{"compound": "KCdZnF6", "space_group": "P312, trigonal", "method": "r²SCAN", "avg. Bader vol. (K) [Å^3]": 20.9, "avg. Bader vol. (Cd) [Å^3]": 14.6, "avg. Bader vol. (Zn) [Å^3]": 7.6, "avg. Bader vol. (F) [Å^3]": 16.7}
{"compound": "YAuAl3", "space_group": "I4mm, tetragonal", "method": "r²SCAN", "E_f [eV/atom]": -0.65}
{"compound": "Ti3Mn5P4", "space_group": "Pm, monoclinic", "method": "r²SCAN", "computed E_g [eV]": 0.00}
{"compound": "Ba4Tb2Cd3S10", "space_group": "Cmc21", "method": "r2SCAN+rVV10", "normalized first moment of the occupied S 3p projected density of states about the VBM [eV]": -1.63}
{"compound": "LiN3O4·2H2O", "space_group": "C2/c", "method": "r2SCAN+rVV10", "nearest-neighbour H–O distance [angstrom]": 0.97, "nearest-neighbour N–O distance [angstrom]": 1.22, "smallest nitrogen–nitrogen separation d_min [angstrom]": 1.37, "nearest-neighbour Li–O distance [angstrom]": 1.98}
{"compound": "AgBiO2", "space_group": "P21/m, monoclinic", "method": "r2SCAN+rVV10", "effective mass of electrons [m₀]": 0.51}
{"compound": "K2UTiN4", "space_group": "P2/m, monoclinic", "method": "r²SCAN", "effective mass of electrons [m₀]": 1.60}
{"compound": "NpBrClF", "space_group": "R3m, rhombohedral", "method": "r2SCAN+rVV10 shifted to the HSE06 gap", "long-wavelength index of refraction": 1.86, "high-frequency relative permittivity": 3.48, "refractive index at 589 nm": 1.90, "optical birefringence (λ → ∞)": 0.037, "birefringence at a wavelength of 589 nm": 0.044, "Abbe coefficient": 29}
{"compound": "La2RuRh3Sb4", "space_group": "P-4m2, tetragonal", "method": "r²SCAN", "shear modulus [GPa]": 46.6, "E [GPa]": 125, "Poisson's ratio": 0.34, "ρ_calc [g/cm^3]": 9.00, "hydrostatic bulk modulus [GPa]": 126, "elastic anisotropy index Aᵁ": 0.13}
{"compound": "Cs2AgCrCl6", "space_group": "P-3m1, trigonal", "method": "r2SCAN+U+rVV10", "effective mass of electrons [m₀]": 4.50}
{"compound": "MgMn2S4", "space_group": "I41/amd, tetragonal", "method": "r²SCAN", "ρλ along the worst axis [×10⁻¹⁶ Ω m²]": 62.5}
{"compound": "Th5Bi3", "space_group": "P63/mcm, hexagonal", "method": "r2SCAN+rVV10", "6p orbital population per Bi atom (occupied states)": 3.3, "barycentre of the filled part of the Bi 6p band referenced to the Fermi energy [eV]": -3.20}